Crystal & System & Method & Remark & Stable charge state with the Fermi level at the valence band maximum of bixbyite In$_2$O$_3$ [e] & Thermodynamically stable charge state q at E$_F$ = E$_c$ of bixbyite In$_2$O$_3$ [e] \\
\hline
O vacancy with added NH near the interface of amorphous Al2O3 on bixbyite In2O3(001) & 0.1 Å into the amorphous Al2O3 from interface 1 & HISS & one site in one model; shallow levels aren't counted & 2 & 0.00 \\